Computed values

Ir-on-Al point defect in the 52.2° asymmetric (3 -4 0)//(2 -11 10) Σ75 grain boundary of IrAl (CsCl structure), lowest-energy configuration found, 1.49 antisites/nm² by LAK + Landauer transport (remark: the same calculation in r2SCAN missed its lab check on pure metals' clean boundaries; a lower structure may exist; may not be converged) => specific resistance 10.9 fΩ m², average probability of electron reflection 75.4 %, G/A (Landauer) 0.06918 ×10¹⁵ S/m²
Σ13 (320)[001] symmetric tilt grain boundary in bcc W by LAK + Landauer transport (remark: the same calculation in r2SCAN missed its lab check) => specific resistance 1.52 fΩ m², average probability of electron reflection 52.5 %, G/A (Landauer) 0.3449 ×10¹⁵ S/m²
the CsCl-type RuAl(110) / 3.2 C atoms per nm² / CsCl-type RuAl(110) junction, listed from the bottom up, close-packed rows parallel by PBEsol + Landauer transport (remark: the same calculation in r2SCAN missed its lab check on sharp joins of pure metals; an idealized interface; a lower structure may exist) => specific resistance 0.442 fΩ m², average probability of electron reflection 37.6 %, G/A (Landauer) 0.8511 ×10¹⁵ S/m²
C11b WSi2(110) homojunction with an interfacial oxygen coverage of 2.8 atoms/nm², written bottom/top, parallel close-packed rows by PBEsol with spin–orbit coupling + Landauer transport (remark: the same calculation in r2SCAN missed its lab check on sharp joins of pure metals; an idealized interface; sensitive to the cell, as the crystal has few channels; a lower structure may exist) => specific resistance 11.0 fΩ m², average probability of electron reflection 59.4 %, G/A (Landauer) 0.05394 ×10¹⁵ S/m²
hcp Re bicrystal boundary of symmetric tilt type, GB plane (10-16), tilt axis [1-210] by PBEsol + Landauer transport (remark: the same calculation in r2SCAN missed its lab check; may depend on the cell's size; the boundary changed form in its last relaxation) => specific resistance 1.19 fΩ m², average probability of electron reflection 63.9 %, G/A (Landauer) 0.5375 ×10¹⁵ S/m²
hcp Ru(0001) / 7.3 O atoms per nm² / CsCl-type NiAl(110) junction, layers bottom-up, 13:7 surface cells, max. strain 1.1%, close-packed directions parallel by r²SCAN + Landauer transport (remark: this method missed its lab check on sharp joins of pure metals; an idealized interface; a lower structure may exist) => specific resistance 1.86 fΩ m², mean electron reflection probability for incidence from the lower Ru 77.6 %, average reflection probability of electrons arriving from the overlying NiAl 63.2 %, G/A (Landauer) 0.3785 ×10¹⁵ S/m²
Σ3 (111)[1-10] symmetric tilt grain boundary (coherent twin) in fcc Al by LAK + Landauer transport (remark: the same calculation in r2SCAN missed its lab check) => specific resistance 0.134 fΩ m², average probability of electron reflection 15.5 %, G/A (Landauer) 1.159 ×10¹⁵ S/m²
asymmetric 73° grain boundary (-1 0 4)/(2 0 1) in D022 Al3Ti by LAK + Landauer transport (remark: the same calculation in r2SCAN missed its lab check on pure metals' clean boundaries; a form of nearly equal energy has another resistance) => specific resistance 2.14 fΩ m², mean electron reflection probability for incidence from the (-1 0 4) grain 51.9 %, mean electron reflection probability for incidence from the (2 0 1) grain 54.8 %, G/A (Landauer) 0.2494 ×10¹⁵ S/m²
sigma-17 [1-10] symmetric tilt boundary on (223) in face-centred cubic Au by r²SCAN + Landauer transport (remark: this method missed its lab check) => specific resistance 0.203 fΩ m², average probability of electron reflection 14.8 %, G/A (Landauer) 0.7261 ×10¹⁵ S/m²
hcp Ru(0001) / 7.1 C atoms per nm² / fcc Rh(111) junction, bottom → top, ε_max = 0.3%, close-packed rows ∥ by PBEsol + Landauer transport (remark: the same calculation in r2SCAN missed its lab check on sharp joins of pure metals; an idealized interface; a lower structure may exist) => specific resistance 0.522 fΩ m², mean electron reflection probability for incidence from the lower Ru 43.9 %, mean electron reflectance for downward incidence from the upper Rh 55.9 %, G/A (Landauer) 0.9568 ×10¹⁵ S/m²
the (43-71) twin boundary in hcp Ru by r²SCAN + Landauer transport (remark: this method missed its lab check) => specific resistance 0.400 fΩ m², average probability of electron reflection 37.3 %, G/A (Landauer) 0.9329 ×10¹⁵ S/m²
the fcc Cu(111) / MnP-type PtSi(010) junction, listed from the bottom up, matched at 24:4 surface cells, strained by up to 1.2%, each crystal's close-packed rows turned from the last one's by 8° by r²SCAN + Landauer transport (remark: this method missed its lab check on sharp joins of pure metals; an idealized interface) => specific resistance 1.20 fΩ m², mean electron reflection probability for incidence from the lower Cu 68.4 %, average reflection probability of electrons arriving from the overlying PtSi 16.6 %, G/A (Landauer) 0.3529 ×10¹⁵ S/m²
(211) twin in C54-type TiSi2, axis convention a < b < c by LAK + Landauer transport (remark: the same calculation in r2SCAN missed its lab check on pure metals' clean boundaries) => specific resistance 2.35 fΩ m², average probability of electron reflection 60.7 %, G/A (Landauer) 0.2587 ×10¹⁵ S/m²
the extrinsic stacking fault on (1 1 1) with displacement vector 1/6[1 1 -2] on each of two planes in fcc Rh by LAK + Landauer transport (remark: the same calculation in r2SCAN missed its lab check) => specific resistance 0.0658 fΩ m², average probability of electron reflection 12.8 %, G/A (Landauer) 1.949 ×10¹⁵ S/m²
the fcc Cu(111) / about 10 Å of melt-quenched Ta2ON / fcc Cu(111) junction, mean of 3 small samples, listed from the bottom up, close-packed rows parallel, the two leads twinned by r²SCAN + Landauer transport (remark: this method missed its lab check on sharp joins of pure metals; a learned potential made the glass) => specific resistance 5.20 fΩ m²
Σ37 (610)[001] symmetric tilt grain boundary in fcc Ir by r²SCAN + Landauer transport (remark: this method missed its lab check; may not be converged) => specific resistance 0.482 fΩ m², average probability of electron reflection 49.5 %, G/A (Landauer) 1.027 ×10¹⁵ S/m²
(110)/(110) interface of body-centered cubic molybdenum and CsCl-type OsAl, layers bottom-up, 4:2 surface cells, max. strain 2.6%, close-packed directions parallel by PBEsol with spin–orbit coupling + Landauer transport (remark: the same calculation in r2SCAN missed its lab check on sharp joins of pure metals; an idealized interface) => specific resistance 2.71 fΩ m², mean electron reflection probability for incidence from the lower Mo 77.3 %, average reflection probability of electrons arriving from the overlying OsAl 75.9 %, G/A (Landauer) 0.2832 ×10¹⁵ S/m²
the CsCl-type IrAl(110) / 7 atomic planes of Ti-terminated rock-salt TiN(111) / CsCl-type IrAl(110) junction, listed from the bottom up, matched at 6:10:6 surface cells, strained by up to 1.3%, each crystal's close-packed rows turned from the last one's by 19° then 19° by LAK + Landauer transport (remark: the same calculation in r2SCAN missed its lab check on sharp joins of pure metals; an idealized interface) => specific resistance 11.8 fΩ m², average probability of electron reflection 76.4 %, G/A (Landauer) 0.06477 ×10¹⁵ S/m²
bcc W(110) / Al-terminated θ-CuAl2(110) junction, bottom layer named first, 11:4 surface-cell coincidence, residual strain ≤ 2.3%, close-packed rows at 13° to those of the preceding crystal by PBEsol with spin–orbit coupling + Landauer transport (remark: the same calculation in r2SCAN missed its lab check on sharp joins of pure metals; an idealized interface; may not be converged; a lower structure may exist) => specific resistance 2.96 fΩ m², mean electron reflection probability for incidence from the lower W 67.4 %, average reflection probability of electrons arriving from the overlying CuAl2 73.4 %, G/A (Landauer) 0.2377 ×10¹⁵ S/m²
the CsCl-type RuAl(110) / 7 atomic planes of N-terminated rock-salt TiN(111) / CsCl-type RuAl(110) junction, listed from the bottom up, matched at 6:10:6 surface cells, strained by up to 1.6%, each crystal's close-packed rows turned from the last one's by 19° then 19° by PBEsol + Landauer transport (remark: the same calculation in r2SCAN missed its lab check on sharp joins of pure metals; an idealized interface) => specific resistance 2.34 fΩ m², average probability of electron reflection 76.2 %, G/A (Landauer) 0.3250 ×10¹⁵ S/m²
fcc iridium(111) electrodes sandwiching roughly 5 Å of melt-quenched TiN, minimum energy among 3 small samples, stack listed from the bottom, parallel close-packed rows, electrodes aligned with each other by PBEsol + Landauer transport (remark: the same calculation in r2SCAN missed its lab check on sharp joins of pure metals; a learned potential made the glass; the film has reacted with the leads) => specific resistance 3.01 fΩ m², average probability of electron reflection 85.3 %, G/A (Landauer) 0.2834 ×10¹⁵ S/m²
the (11-21)[1-100] symmetric tilt grain boundary in hcp Ti by PBEsol + Landauer transport (remark: the same calculation in r2SCAN missed its lab check; a lower structure may exist) => specific resistance 1.94 fΩ m², average probability of electron reflection 55.3 %, G/A (Landauer) 0.2849 ×10¹⁵ S/m²
Σ21 (4-21)[11-2] symmetric tilt grain boundary in rock-salt TiC by PBEsol + Landauer transport (remark: the same calculation in r2SCAN missed its lab check on pure metals' clean boundaries) => specific resistance 12.2 fΩ m², average probability of electron reflection 79.7 %, G/A (Landauer) 0.06512 ×10¹⁵ S/m²
hcp Ru(0001) / Sc-terminated CrB-type ScSi(010) junction, layers bottom-up, 9:4 surface cells, max. strain 2.1%, close-packed directions parallel by r²SCAN + Landauer transport (remark: this method missed its lab check on sharp joins of pure metals; an idealized interface; a lower structure may exist) => specific resistance 3.79 fΩ m², mean electron reflection probability for incidence from the lower Ru 89.6 %, average reflection probability of electrons arriving from the overlying ScSi 44.0 %, G/A (Landauer) 0.1763 ×10¹⁵ S/m²